Calculated properties

free-standing (110)-cut membrane of rutile-structured TiO2 (P42/mnm) comprising 6 cationic layers, dopants in the second cation layer: 1 Ba for Ti and 1 O vacancy in a bare 2×1 cell of 38 Å² by LDA on r²SCAN+rVV10 geometries (remark: the same calculation in r2SCAN+rVV10 missed its lab check) => segregation energy of barium relative to its mid-film position, negative means favorable -0.755 eV per Ba